Calculated properties

* transition state for the gas-phase ligand-exchange reaction Ta(C₂H₅)(CH₃)₃Cl + Zn(C₂H₅)₂ → Ta(C₂H₅)₂(CH₃)₃ + Zn(C₂H₅)Cl, via the spin-singlet route: ωB97X-D3(BJ) r_Ta–Cl (breaking bond) 2.84 Å, breaking-bond Ta-Cl MBO 0.27, r_Zn–C (breaking bond) 2.82 Å, breaking-bond Zn-C MBO 0.09, bond-forming Ta···C distance 2.22 Å, BO_Mayer(Ta–C) of the forming bond 1.00